DFT results

With PBEsol, we obtain for interstitial B at the coincidence interface of NiAl(110) with N-terminated wurtzite AlN(000-1) (one solute atom per 0.93 nm², matched at 8:11 surface cells, rotated by 12.4°, AlN strained by 3.7% and -2.7%) (remark: not checked against measurements; an idealized interface, with no sites tried inside the AlN) a segregation energy at the most stable site, relative to an interstitial site in bulk NiAl (negative = favourable) of -2.78 eV.
With RPBE, we obtain for F interstitial at the Σ3 (111)[1-10] symmetric tilt grain boundary in CsCl-type NiAl (one solute atom per 0.57 nm²) (remark: not checked against measurements) a segregation energy at the most stable site, relative to an interstitial site in bulk NiAl (negative = favourable) of -1.50 eV.